Relaxed structures from a DFT study of an O vacancy near the interface of amorphous La2O3 on amorphous SiO2

They can include metastable forms and reference structures, such as a clean host or a free molecule. Learned potentials proposed many of the starting structures, and made any amorphous part.

A periodic cell (La36O123Si35, charge +2), relaxed in HSE06:
194
Lattice="11 0 0 0 11 0 0 0 26.0342" pbc="T T T"
La 1.092 10.737 0.137
La 5.173 4.357 0.163
O 5.55 8.525 0.176
Si 1.637 3.025 0.501
O 9.802 0.439 0.722
O 3.021 3.83 0.797
O 3.104 9.931 0.802
O 7.196 0.012 0.903
La 8.974 3.025 1.017
O 0.339 3.839 1.008
La 10.569 6.194 1.204
O 1.781 1.614 1.301
La 3.231 7.646 1.452
O 6.678 3.635 1.614
O 4.765 5.893 1.937
O 5.039 0.39 2.295
O 0.834 10.081 2.398
O 9.303 4.766 2.583
O 9.299 7.558 2.559
La 6.383 9.349 2.647
O 1.484 6.547 2.706
La 7.15 5.805 2.962
O 8.734 2.036 3.059
La 2.92 10.99 3.137
La 2.835 4.498 3.326
O 4.075 8.872 3.282
La 9.877 10.893 3.308
La 6.453 1.917 3.469
O 3.548 2.463 4.183
O 7.572 10.493 4.157
O 6.467 7.647 4.321
La 10.884 7.459 4.372
O 7.027 4.298 4.547
La 9.642 3.797 4.635
O 10.649 1.476 4.914
O 1.055 4.152 4.875
La 4.165 7.672 5.25
O 3.842 5.354 5.362
O 10.047 9.406 5.356
O 2.53 10.72 5.492
O 6.686 1.879 5.746
La 1.766 1.963 5.658
O 9.601 6.024 5.663
O 1.761 7.588 6.024
La 7.799 8.606 6.083
La 5.555 3.822 6.266
La 8.753 0.969 6.379
La 1.736 5.375 6.902
O 5.428 8.339 7.04
La 1.219 9.703 7.001
O 9.082 3.101 7.44
O 7.587 10.479 7.646
O 1.794 2.964 7.686
O 10.678 0.35 7.923
La 8.931 5.697 7.989
La 5.154 10.5 8.031
O 6.472 4.955 8.081
O 8.741 7.946 8.148
O 5.206 2.05 8.319
O 2.892 9.958 8.527
O 0.154 5.396 8.598
O 3.183 5.432 8.78
La 10.793 2.678 9.07
La 7.258 2.864 9.224
La 5.046 6.855 9.165
La 9.383 9.888 9.316
La 3.379 2.938 9.409
O 5.314 9.199 9.894
O 9.034 1.4 10.101
O 8.668 4.511 10.144
La 1.332 5.99 10.529
O 0.289 8.818 10.608
O 1.293 3.647 10.663
O 2.681 1.19 10.846
La 2.736 9.798 10.84
O 3.314 7.239 11.105
O 6.245 6.633 11.191
O 6.598 2.387 11.508
O 4.237 3.801 11.544
O 8.542 9.863 11.512
La 6.441 8.9 11.868
La 8.135 5.354 12.152
La 8.647 1.205 12.298
Si 5.478 3.146 12.388
La 2.09 2.561 12.544
O 4.779 10.476 12.462
O 10.695 6.233 12.575
La 10.364 8.78 12.736
La 4.366 6.079 12.806
O 0.137 1.484 13.094
O 1.973 5.049 13.095
O 1.62 9.718 13.103
O 6.101 4.418 13.153
O 8.889 3.385 13.313
O 4.701 2.048 13.356
O 8.272 7.577 13.45
Si 4.758 0.446 13.723
Si 0.613 5.612 13.768
O 5.771 7.651 13.962
O 9.596 10.719 14.036
O 3.366 0.242 14.534
Si 10.699 0.789 14.507
O 6.12 0.241 14.61
Si 2.125 10.181 14.55
O 10.825 4.508 14.669
Si 7.216 7.699 14.688
Si 9.535 3.499 14.781
O 1.012 6.863 14.78
O 0.932 0.038 15.282
O 10.028 2.047 15.338
O 3.541 6.223 15.349
O 2.626 8.841 15.345
O 7.419 9.119 15.463
Si 2.287 7.301 15.67
O 8.393 4.088 15.784
O 7.483 6.551 15.801
Si 6.687 10.467 15.932
O 5.726 4.669 16.116
Si 7.295 5.086 16.434
Si 4.25 5.203 16.48
O 3.201 3.967 16.674
O 7.699 0.418 16.756
O 5.423 10.129 16.882
O 2.08 7.193 17.266
O 0.928 2.631 17.569
O 4.412 6.133 17.788
Si 2.377 3.273 17.899
O 7.569 5.091 18.046
Si 8.189 1.099 18.13
O 9.799 1.238 18.158
Si 3.324 7.215 18.317
O 7.506 2.544 18.375
O 3.92 8.683 18.444
Si 5.132 9.723 18.409
O 3.347 2.176 18.568
Si 10.729 2.457 18.667
O 9.768 3.76 18.856
O 1.944 4.445 18.915
Si 8.15 3.903 18.988
O 6.465 9.04 19.066
O 4.713 0.028 19.262
O 7.763 0.249 19.425
O 2.863 6.709 19.749
Si 3.718 1.172 19.779
O 0.373 2.134 20.128
Si 7.476 9.818 20.06
Si 2.325 5.266 20.216
O 2.386 0.484 20.389
O 8.897 9.109 20.361
O 7.739 4.086 20.559
O 4.455 2.025 20.951
Si 0.992 0.968 21.061
O 3.396 4.449 21.052
O 0.212 8.138 21.08
O 10.937 10.748 21.079
O 1.071 5.638 21.161
Si 10.183 9.354 21.31
O 6.685 10.008 21.45
Si 4.221 3.348 21.856
Si 1.115 7.076 21.87
Si 7.217 3.898 22.074
O 2.646 7.623 22.069
O 5.615 4.077 22.201
O 1.299 1.498 22.565
O 7.497 2.404 22.671
O 4.322 9.62 22.745
Si 5.934 9.883 22.825
O 9.685 9.366 22.855
O 7.886 4.983 23.079
O 3.43 2.964 23.213
Si 3.381 8.406 23.251
O 0.567 6.865 23.382
O 6.18 0.238 23.681
O 6.495 8.627 23.674
Si 2.288 1.947 23.795
Si 6.968 1.661 24.006
O 8.813 7.205 24.119
O 4.271 7.406 24.188
O 2.128 8.882 24.202
Si 9.377 8.684 24.263
Si 8.043 5.828 24.446
O 2.922 0.716 24.597
Si 1.068 7.709 24.652
Si 5.748 7.76 24.829
O 8.305 1.267 24.865
O 1.392 2.728 24.918
O 5.946 2.414 24.97
O 6.509 6.304 24.953
O 10.766 8.579 25.156
O 8.498 9.638 25.182
O 8.72 5.085 25.672
O 1.564 6.876 25.884
Si 8.455 0.046 25.973
La 4.807 0.172 26.017

A periodic cell (La36O123Si35, charge +1, net moment 1 μB), relaxed in HSE06:
194
Lattice="11 0 0 0 11 0 0 0 26.0342" pbc="T T T"
La 4.951 0.114 0.109
Si 1.836 3.746 0.115
O 0.98 7.839 0.125
La 1.359 0.588 0.283
O 5.227 6.709 0.433
O 7.377 10.748 0.674
O 9.941 0.359 0.776
O 3.035 2.843 0.854
O 0.451 3.759 0.935
La 8.848 3.043 0.956
La 10.377 6.325 1.017
O 3.119 10.259 0.989
La 2.967 7.391 1.409
O 6.349 3.691 1.455
O 9.033 4.831 2.42
O 9.136 7.862 2.394
O 5.375 0.05 2.46
O 1.108 6.349 2.579
O 1.258 0.792 2.696
La 7.236 9.274 2.715
La 6.676 5.699 2.797
O 4.189 5.786 2.877
O 8.542 2.051 2.966
La 2.582 4.193 3.245
La 10.177 0.14 3.319
La 6.201 2.038 3.41
O 3.178 8.512 3.367
La 3.197 10.769 3.414
O 6.313 7.693 4.119
O 3.681 2.382 4.238
La 10.873 7.399 4.276
O 6.771 4.309 4.501
La 9.423 3.847 4.574
O 8.107 10.123 4.574
O 0.212 9.576 4.665
O 0.852 4.016 4.847
La 4.004 7.203 4.99
O 10.366 1.627 5.081
O 6.516 1.736 5.605
La 1.593 1.858 5.632
O 3.512 5.005 5.643
O 9.54 5.983 5.704
O 2.931 10.838 5.928
O 1.643 7.371 5.978
La 5.289 3.624 6.26
La 7.339 8.458 6.255
La 8.531 0.858 6.42
La 1.469 5.25 6.89
O 5.146 8.158 6.945
La 1.246 9.533 6.861
O 8.788 3.07 7.462
O 7.224 10.348 7.61
O 10.377 10.736 7.641
O 1.499 2.822 7.702
La 4.745 10.484 7.804
La 8.676 5.571 7.943
O 6.237 4.84 8.109
O 4.952 1.983 8.242
O 8.399 7.8 8.198
O 2.676 9.803 8.643
O 10.882 5.282 8.664
O 2.899 5.413 8.859
La 4.799 6.81 9.128
La 7.029 2.756 9.186
La 10.546 2.879 9.191
La 9.216 9.687 9.28
La 3.156 2.945 9.402
O 5.08 9.172 9.871
O 8.918 1.305 9.989
O 8.549 4.345 10.127
La 1.131 6.088 10.531
O 10.972 8.46 10.608
O 1.135 3.655 10.728
O 2.616 1.195 10.876
La 2.788 9.793 10.885
O 6.098 6.57 11.13
O 3.171 7.239 11.148
O 6.494 2.34 11.506
O 4.141 3.761 11.525
O 8.399 9.836 11.517
La 6.312 8.842 11.767
La 7.997 5.295 12.101
La 8.561 1.165 12.208
Si 5.377 3.115 12.375
O 4.757 10.464 12.522
La 1.995 2.555 12.576
O 10.636 6.206 12.655
La 10.202 8.712 12.736
La 4.241 6.038 12.797
O 1.462 9.709 13.045
O 0.025 1.478 13.07
O 6.009 4.387 13.135
O 1.925 5.025 13.194
O 8.828 3.371 13.264
O 4.62 2.044 13.376
O 8.153 7.488 13.38
Si 4.651 0.45 13.767
Si 0.558 5.596 13.843
O 5.662 7.609 13.91
O 9.446 10.734 13.987
O 3.177 0.296 14.441
Si 10.556 0.786 14.473
Si 1.969 10.197 14.482
Si 7.109 7.676 14.617
Si 9.443 3.495 14.744
O 10.752 4.478 14.708
O 5.906 0.268 14.785
O 0.949 6.838 14.878
O 0.773 0.01 15.249
O 9.913 2.045 15.324
O 2.541 8.892 15.274
O 7.341 9.13 15.306
O 3.51 6.332 15.389
O 8.279 4.117 15.703
Si 2.236 7.372 15.697
O 7.407 6.595 15.791
Si 6.659 10.426 15.954
O 5.648 4.75 16.176
Si 7.238 5.124 16.416
Si 4.221 5.384 16.564
O 7.779 0.348 16.667
O 3.114 4.237 16.862
O 5.562 9.982 17.051
O 2.09 7.389 17.304
O 1.029 2.698 17.626
O 4.437 6.37 17.824
Si 8.276 1.083 18.009
O 7.586 5.099 18.013
O 9.886 1.24 18.083
Si 2.418 3.4 18.059
O 7.583 2.536 18.167
Si 3.297 7.384 18.396
O 3.523 2.329 18.54
Si 5.22 9.763 18.607
Si 10.782 2.464 18.65
O 3.916 8.827 18.684
O 9.814 3.767 18.769
Si 8.194 3.863 18.871
O 4.897 0.19 19.289
O 7.821 0.284 19.322
O 1.939 4.362 19.27
O 6.48 9.079 19.389
O 2.725 6.774 19.74
Si 3.882 1.33 19.758
O 0.37 2.143 20.131
O 9.129 9.201 20.18
Si 7.659 9.921 20.154
O 2.534 0.62 20.272
O 7.782 3.905 20.44
Si 2.393 5.368 20.428
O 4.551 2.211 20.949
Si 1.157 1.033 21.005
O 0.375 8.107 20.988
O 0.209 10.745 21.015
O 3.701 4.738 21.105
Si 10.402 9.376 21.17
O 1.295 5.731 21.569
Si 4.434 3.539 21.86
Si 7.44 3.771 22.003
O 2.809 7.814 22.046
Si 1.268 7.288 22.052
O 5.88 4.103 22.274
O 1.577 1.628 22.455
O 7.651 2.268 22.611
O 4.821 9.263 22.712
O 9.884 9.382 22.688
O 8.316 4.835 22.849
O 7.46 8.685 22.934
O 3.641 3.188 23.235
Si 3.772 8.136 23.26
Si 6.206 9.507 23.477
O 0.794 7.544 23.567
O 6.436 0.076 23.694
Si 2.508 2.088 23.707
Si 8.916 8.642 23.692
O 4.662 6.875 23.799
Si 7.206 1.515 23.976
O 9.204 7.086 24
Si 8.407 5.686 24.216
O 3.218 0.957 24.579
O 2.956 8.596 24.577
O 1.515 2.893 24.747
O 6.9 6.126 24.672
O 0.764 10.054 24.738
O 8.574 1.116 24.78
Si 1.292 8.574 24.764
O 6.219 2.307 24.95
Si 5.708 7.155 25.02
O 5.957 8.801 24.984
O 8.904 9.439 25.087
O 9.056 4.91 25.438
La 4.887 4.125 25.846
Si 8.736 10.864 25.865
O 2.614 5.148 25.985

A periodic cell (La36O123Si35), relaxed in HSE06:
194
Lattice="11 0 0 0 11 0 0 0 26.0342" pbc="T T T"
La 4.901 10.497 0.047
Si 1.349 3.884 0.073
O 1.127 8.204 0.243
O 5.687 8.175 0.207
La 1.32 0.877 0.469
O 7.375 10.912 0.592
La 8.688 3.006 0.746
O 9.957 0.418 0.822
O 0.104 3.235 0.872
O 2.723 3.378 0.851
La 10.341 6.501 0.858
O 3.034 10.511 1.085
La 2.825 6.995 1.395
O 6.144 3.335 1.515
O 8.827 4.98 2.167
O 5.392 10.587 2.446
O 9.512 8.251 2.506
La 7.248 9.014 2.457
O 0.905 6.164 2.554
O 8.621 2.072 2.83
La 6.525 5.346 2.802
O 1.306 0.919 2.946
O 4.144 5.695 2.921
La 10.073 0.056 3.285
La 2.771 3.812 3.337
La 6.375 1.548 3.394
O 2.815 8.293 3.368
La 3.152 10.6 3.456
O 6.394 7.52 4.008
O 4.117 2.218 4.083
La 9.646 3.886 4.179
La 0.148 7.547 4.201
O 7.937 10.256 4.324
O 7.006 4.123 4.565
O 0.343 9.794 4.845
O 1.016 3.65 4.85
La 4.012 7.112 4.943
O 10.122 1.64 5.041
O 3.58 4.89 5.597
O 10.021 5.766 5.614
O 6.404 1.477 5.701
La 1.25 1.517 5.76
O 1.794 7.32 6.043
O 2.995 10.73 5.985
La 7.343 8.559 6.062
La 5.366 3.477 6.165
La 8.484 0.976 6.488
La 1.436 5.108 6.747
O 5.202 8.182 6.854
La 1.331 9.415 7.006
O 8.719 3.072 7.577
O 7.315 10.298 7.624
O 1.458 2.752 7.728
La 8.792 5.571 7.722
La 4.82 10.54 7.716
O 10.548 10.958 7.67
O 8.733 7.862 7.767
O 6.266 4.933 8.058
O 4.992 2.021 8.262
O 10.905 5.232 8.586
O 2.776 9.889 8.681
O 2.909 5.401 8.838
La 4.83 6.782 9.044
La 9.261 9.713 9.137
La 7.003 2.945 9.243
La 10.542 2.861 9.211
La 3.149 2.951 9.365
O 5.155 9.155 9.836
O 8.883 1.345 10.001
O 8.578 4.485 10.124
La 1.152 6.091 10.429
O 10.983 8.414 10.479
O 1.157 3.667 10.725
O 2.678 1.214 10.905
La 2.936 9.836 10.89
O 6.122 6.561 11.094
O 3.185 7.257 11.128
O 8.471 9.8 11.398
O 6.519 2.401 11.55
O 4.153 3.775 11.546
La 6.378 8.825 11.706
La 8.03 5.323 12.105
La 8.528 1.136 12.174
Si 5.39 3.157 12.417
O 4.932 10.531 12.525
La 2.01 2.571 12.566
O 10.65 6.217 12.631
La 10.251 8.713 12.621
La 4.238 6.07 12.77
O 0.017 1.476 13.014
O 1.515 9.704 13.002
O 8.819 3.346 13.233
O 6.007 4.442 13.168
O 1.926 5.016 13.23
O 4.661 2.076 13.432
O 8.172 7.574 13.365
Si 4.739 0.476 13.793
Si 0.545 5.594 13.833
O 5.672 7.661 13.878
O 9.474 10.698 13.951
O 3.254 0.242 14.42
Si 10.569 0.775 14.415
Si 2.005 10.191 14.445
Si 7.114 7.713 14.597
Si 9.419 3.466 14.716
O 10.701 4.488 14.69
O 5.969 0.313 14.858
O 0.919 6.828 14.889
O 0.818 0.042 15.185
O 9.915 2.018 15.29
O 2.516 8.882 15.271
O 3.484 6.335 15.408
O 7.33 9.12 15.393
O 8.226 4.049 15.673
O 7.397 6.548 15.696
Si 2.203 7.368 15.703
Si 6.664 10.431 16.036
O 5.595 4.752 16.197
Si 7.204 5.098 16.356
Si 4.184 5.415 16.605
O 7.755 0.289 16.877
O 3.051 4.318 16.989
O 5.501 10.002 17.072
O 2.053 7.396 17.313
O 0.95 2.792 17.77
O 4.425 6.437 17.836
O 7.575 5.11 17.944
Si 8.217 1.073 18.211
Si 2.352 3.479 18.188
O 9.83 1.256 18.263
O 7.531 2.538 18.288
Si 3.261 7.427 18.403
O 3.429 2.347 18.581
Si 5.157 9.802 18.625
O 3.844 8.885 18.683
Si 10.724 2.501 18.8
O 9.752 3.8 18.876
Si 8.133 3.922 18.889
O 4.825 0.223 19.319
O 1.939 4.416 19.45
O 6.412 9.129 19.425
O 7.754 0.332 19.573
Si 3.764 1.328 19.786
O 2.717 6.858 19.777
O 2.419 0.584 20.268
O 0.332 2.187 20.277
Si 7.503 9.935 20.345
O 7.665 4.134 20.416
O 8.979 9.228 20.443
Si 2.469 5.477 20.544
O 4.402 2.214 20.981
Si 1.106 1.028 21.111
O 3.853 4.854 21.089
O 0.346 8.2 21.191
O 0.08 10.8 21.176
Si 10.3 9.415 21.387
O 1.482 5.91 21.76
Si 4.418 3.565 21.86
Si 7.486 3.901 21.993
O 2.922 8.073 22.112
Si 1.397 7.487 22.207
O 5.905 3.889 22.348
O 1.667 1.549 22.538
O 8.109 2.491 22.511
Si 6.495 10.052 22.523
O 4.92 9.643 22.653
O 8.133 5.124 22.805
O 9.743 9.441 22.89
O 3.531 3.346 23.197
O 6.546 0.504 23.254
Si 3.976 8.461 23.256
O 7.269 8.988 23.491
O 0.96 7.818 23.718
Si 7.572 1.648 23.803
Si 2.494 2.197 23.777
O 4.939 7.271 23.758
Si 8.801 8.722 23.95
O 9.084 7.155 24.105
Si 8.317 5.731 24.289
O 8.798 0.895 24.575
O 3.167 8.937 24.601
O 1.394 2.979 24.69
O 3.418 1.349 24.793
O 0.967 10.39 24.757
O 6.862 2.591 24.874
Si 1.467 8.903 24.875
O 6.878 6.043 24.996
Si 5.514 6.905 25.25
O 9.175 4.888 25.311
O 9.064 9.337 25.414
La 4.861 3.546 25.725
O 1.33 5.455 25.932
O 4.527 5.84 25.948
Si 8.802 10.88 25.887

A periodic cell (La36O123Si35, charge -1, net moment 1 μB), relaxed in HSE06:
194
Lattice="11 0 0 0 11 0 0 0 26.0342" pbc="T T T"
Si 1.328 3.874 0.077
O 4.631 5.795 0.133
O 5.811 8.132 0.23
La 1.322 0.849 0.44
O 0.875 8.165 0.386
O 7.345 10.943 0.595
La 8.651 2.956 0.711
O 9.943 0.362 0.797
O 0.077 3.237 0.875
O 2.7 3.366 0.85
La 10.267 6.418 0.887
O 3.081 10.564 1.058
La 2.757 6.965 1.378
O 6.115 3.27 1.518
O 8.751 4.936 2.151
La 7.203 8.988 2.428
O 5.396 10.535 2.515
O 0.86 6.072 2.59
O 9.46 8.199 2.551
O 8.606 2.039 2.812
La 6.45 5.311 2.763
O 1.29 0.9 2.921
O 4.074 5.692 2.954
La 10.048 0.036 3.262
La 2.722 3.801 3.321
O 2.733 8.274 3.344
La 6.356 1.51 3.38
La 3.142 10.578 3.418
O 6.351 7.493 3.995
O 4.112 2.246 4.094
La 9.614 3.876 4.146
La 0.138 7.545 4.181
O 7.936 10.248 4.342
O 6.98 4.101 4.545
O 0.329 9.8 4.85
O 0.992 3.625 4.855
La 3.979 7.11 4.926
O 10.099 1.63 5.02
O 3.555 4.898 5.619
O 10.006 5.746 5.606
O 6.362 1.442 5.715
La 1.22 1.497 5.749
O 1.773 7.319 6.05
La 7.332 8.549 6.025
O 2.994 10.72 5.963
La 5.336 3.461 6.128
La 8.462 0.967 6.461
La 1.412 5.1 6.73
O 5.189 8.182 6.842
La 1.327 9.415 6.994
O 8.71 3.068 7.571
O 7.312 10.289 7.613
O 1.443 2.747 7.726
La 8.784 5.572 7.7
O 8.727 7.86 7.742
La 4.82 10.554 7.673
O 10.536 10.961 7.659
O 6.26 4.943 8.054
O 4.978 2.026 8.258
O 10.895 5.237 8.581
O 2.776 9.924 8.668
O 2.902 5.413 8.839
La 4.832 6.787 9.022
La 9.247 9.714 9.11
La 10.531 2.873 9.209
La 6.992 2.957 9.222
La 3.14 2.963 9.352
O 5.156 9.162 9.822
O 8.877 1.359 9.999
O 8.575 4.494 10.117
La 1.157 6.108 10.415
O 10.978 8.415 10.455
O 1.153 3.688 10.728
O 2.681 1.235 10.904
La 2.958 9.858 10.872
O 6.13 6.57 11.079
O 3.19 7.276 11.125
O 8.473 9.813 11.381
O 6.52 2.423 11.538
O 4.155 3.795 11.533
La 6.386 8.834 11.686
La 8.024 5.334 12.091
La 8.522 1.149 12.165
Si 5.389 3.176 12.403
O 4.952 10.555 12.5
La 2.015 2.595 12.561
La 10.264 8.732 12.598
O 10.713 6.265 12.656
La 4.244 6.094 12.77
O 0.024 1.486 12.981
O 1.539 9.704 12.995
O 8.837 3.368 13.213
O 6.008 4.458 13.159
O 1.971 5.035 13.254
O 8.191 7.583 13.34
O 4.663 2.092 13.417
Si 4.761 0.491 13.777
Si 0.592 5.62 13.857
O 5.696 7.679 13.861
O 9.494 10.709 13.93
O 3.282 0.241 14.409
Si 10.584 0.792 14.389
Si 2.024 10.202 14.438
Si 7.14 7.737 14.579
Si 9.442 3.489 14.695
O 10.734 4.494 14.671
O 6.005 0.336 14.822
O 0.964 6.815 14.955
O 0.84 0.072 15.158
O 9.932 2.036 15.258
O 2.516 8.904 15.287
O 3.54 6.383 15.438
O 7.361 9.151 15.352
O 8.259 4.09 15.649
O 7.429 6.582 15.685
Si 2.246 7.392 15.752
Si 6.711 10.466 16.013
O 5.64 4.786 16.205
Si 7.247 5.134 16.357
Si 4.235 5.45 16.629
O 7.824 0.333 16.808
O 3.1 4.349 16.99
O 5.563 10.053 17.06
O 2.13 7.436 17.364
O 0.983 2.87 17.76
O 7.633 5.148 17.939
O 4.479 6.448 17.877
Si 8.276 1.105 18.16
O 9.893 1.306 18.192
O 7.589 2.579 18.201
Si 2.376 3.555 18.205
Si 3.351 7.478 18.451
O 3.432 2.426 18.648
Si 5.267 9.861 18.637
O 3.957 8.927 18.686
Si 10.763 2.534 18.786
O 9.783 3.825 18.908
Si 8.163 3.936 18.876
O 4.862 0.3 19.262
O 1.942 4.548 19.417
O 6.538 9.226 19.402
O 7.829 0.4 19.521
Si 3.792 1.352 19.8
O 2.822 6.95 19.852
O 0.387 2.192 20.248
O 2.456 0.58 20.271
O 9.089 9.263 20.342
O 7.648 4.104 20.394
Si 7.598 10.037 20.415
Si 2.502 5.546 20.557
O 4.41 2.212 21.026
Si 1.139 1.034 21.106
O 3.859 4.851 21.076
O 0.413 8.242 21.241
O 0.111 10.824 21.235
Si 10.317 9.429 21.385
O 1.52 5.946 21.784
Si 4.423 3.581 21.873
Si 7.482 3.87 21.976
Si 1.388 7.502 22.3
O 2.908 8.118 22.342
O 5.906 3.918 22.353
O 1.689 1.588 22.526
O 8.059 2.439 22.481
Si 6.25 10.016 22.523
O 8.169 5.073 22.785
O 9.717 9.389 22.872
O 3.531 3.392 23.217
O 6.486 0.461 23.344
O 7.189 8.916 23.386
O 4.782 9.688 23.495
Si 3.892 8.348 23.594
Si 7.526 1.608 23.786
Si 2.492 2.234 23.773
O 0.845 7.719 23.801
O 4.868 7.097 23.888
Si 8.695 8.7 23.883
O 9.006 7.137 24.12
Si 8.321 5.677 24.274
O 8.784 0.92 24.583
O 1.371 2.99 24.684
O 3.402 1.381 24.793
O 1.014 10.287 24.786
O 6.855 2.599 24.856
O 6.875 5.901 25.01
O 3.015 8.528 24.976
Si 1.327 8.762 25.003
O 9.204 4.838 25.284
Si 5.569 6.822 25.344
O 8.956 9.336 25.352
La 4.861 3.514 25.712
O 1.327 5.45 25.943
Si 8.763 10.867 25.86
La 4.923 10.474 25.955

A periodic cell (La36O123Si35, charge -2), relaxed in HSE06:
194
Lattice="11 0 0 0 11 0 0 0 26.0342" pbc="T T T"
Si 1.25 3.875 0.065
O 4.697 5.838 0.294
O 6.04 8.087 0.309
La 1.354 0.81 0.38
O 0.667 8.135 0.471
La 8.587 2.903 0.684
O 7.428 10.964 0.675
O 10.012 0.279 0.776
O 2.66 3.456 0.823
O 0.032 3.185 0.868
La 10.143 6.382 0.892
O 3.156 10.673 1.054
La 2.645 6.872 1.379
O 6.059 3.235 1.502
O 8.659 4.909 2.125
La 7.162 8.979 2.411
O 0.73 5.986 2.623
O 9.4 8.197 2.614
O 5.416 10.531 2.645
La 6.372 5.293 2.738
O 8.604 2.028 2.793
O 1.304 0.929 2.931
O 3.999 5.654 3.001
La 10.039 0.039 3.238
La 2.686 3.741 3.293
O 2.636 8.237 3.319
La 6.351 1.509 3.422
La 3.126 10.547 3.386
O 6.303 7.47 4.003
O 4.114 2.271 4.13
La 9.627 3.89 4.087
La 0.12 7.558 4.164
O 7.966 10.282 4.413
O 6.946 4.057 4.527
O 0.341 9.835 4.849
O 0.989 3.617 4.854
La 3.945 7.11 4.917
O 10.086 1.651 5.001
O 9.987 5.727 5.596
La 1.204 1.485 5.723
O 3.548 4.926 5.682
O 6.309 1.409 5.779
O 3.001 10.714 5.945
La 7.32 8.546 6.001
La 5.316 3.469 6.123
O 1.743 7.327 6.059
La 8.453 0.951 6.432
La 1.393 5.098 6.715
O 5.176 8.184 6.84
La 1.327 9.426 6.984
O 8.702 3.062 7.581
O 7.314 10.283 7.619
La 4.825 10.589 7.621
O 1.43 2.743 7.722
La 8.775 5.567 7.677
O 8.719 7.855 7.722
O 10.52 10.96 7.658
O 6.26 4.953 8.056
O 4.96 2.035 8.279
O 10.882 5.237 8.577
O 2.783 9.958 8.652
O 2.891 5.429 8.848
La 4.83 6.799 8.996
La 9.227 9.712 9.09
La 10.522 2.874 9.2
La 6.986 2.955 9.21
La 3.125 2.978 9.341
O 5.158 9.16 9.819
O 8.873 1.365 10.01
O 8.567 4.497 10.118
La 1.154 6.121 10.4
O 10.97 8.411 10.44
O 1.142 3.706 10.732
La 2.974 9.874 10.849
O 2.677 1.253 10.905
O 6.13 6.575 11.072
O 3.186 7.296 11.127
O 8.472 9.819 11.376
O 6.519 2.435 11.536
O 4.154 3.814 11.52
La 6.387 8.838 11.673
La 8.013 5.339 12.079
La 8.517 1.154 12.166
Si 5.384 3.19 12.392
O 4.952 10.57 12.469
La 2.011 2.612 12.554
La 10.272 8.742 12.582
O 10.756 6.296 12.675
La 4.245 6.11 12.759
O 0.025 1.488 12.96
O 1.553 9.71 12.987
O 8.845 3.383 13.205
O 6.004 4.466 13.156
O 2.003 5.045 13.271
O 8.207 7.583 13.333
O 4.65 2.105 13.399
Si 4.771 0.503 13.749
Si 0.625 5.635 13.873
O 5.712 7.679 13.855
O 9.509 10.709 13.926
O 3.308 0.235 14.405
Si 10.597 0.799 14.373
Si 2.041 10.207 14.428
Si 7.156 7.746 14.572
Si 9.461 3.503 14.681
O 10.762 4.494 14.658
O 6.044 0.36 14.76
O 0.997 6.803 14.998
O 0.861 0.091 15.141
O 9.945 2.046 15.237
O 2.523 8.912 15.285
O 7.366 9.169 15.33
O 3.58 6.405 15.458
O 8.293 4.121 15.642
O 7.456 6.608 15.694
Si 2.28 7.403 15.777
Si 6.729 10.499 15.974
O 5.681 4.808 16.22
Si 7.287 5.159 16.368
Si 4.278 5.473 16.649
O 7.862 0.362 16.741
O 3.152 4.365 17.004
O 5.561 10.134 17.012
O 2.185 7.468 17.389
O 1.027 2.92 17.755
O 7.683 5.166 17.948
O 4.522 6.462 17.901
Si 8.342 1.132 18.085
O 9.957 1.347 18.089
O 7.638 2.6 18.138
Si 2.419 3.588 18.226
Si 3.41 7.513 18.477
Si 5.34 9.905 18.607
O 3.456 2.45 18.682
O 4.039 8.954 18.677
Si 10.806 2.545 18.763
O 9.814 3.824 18.933
Si 8.194 3.933 18.874
O 4.923 0.341 19.24
O 6.671 9.275 19.251
O 1.973 4.599 19.416
O 7.951 0.435 19.458
Si 3.837 1.357 19.818
O 2.87 7.002 19.881
O 0.417 2.155 20.215
O 9.248 9.286 20.195
O 2.502 0.574 20.275
Si 7.741 10.041 20.324
O 7.644 4.055 20.385
Si 2.541 5.589 20.566
O 4.431 2.229 21.047
O 3.909 4.88 21.038
Si 1.18 1.022 21.104
O 0.479 8.227 21.254
O 0.17 10.811 21.292
Si 10.371 9.405 21.353
O 1.555 5.937 21.8
Si 4.433 3.614 21.866
Si 7.482 3.849 21.975
Si 6.24 9.941 22.272
O 5.912 3.933 22.371
Si 1.378 7.476 22.373
O 1.707 1.63 22.51
O 8.037 2.428 22.512
O 2.875 8.093 22.529
O 8.187 5.062 22.755
O 9.671 9.308 22.793
O 3.499 3.479 23.189
O 7.135 8.819 23.247
O 6.569 0.324 23.297
Si 7.494 1.53 23.773
Si 2.476 2.312 23.755
O 0.69 7.638 23.826
Si 3.794 8.319 23.846
Si 8.614 8.666 23.809
O 4.864 7.115 24.027
O 4.47 9.728 24.027
O 8.923 7.114 24.181
Si 8.284 5.633 24.264
O 8.793 0.974 24.631
O 1.321 3.026 24.654
O 3.394 1.505 24.798
O 1.06 10.168 24.812
O 6.72 2.442 24.857
O 6.816 5.767 24.99
Si 1.204 8.619 25.072
O 2.808 8.137 25.167
O 9.162 4.77 25.261
O 8.89 9.359 25.255
Si 5.63 6.823 25.433
La 4.841 3.587 25.674
O 1.189 5.451 25.939
La 5.038 10.704 25.903
Si 8.797 10.853 25.854
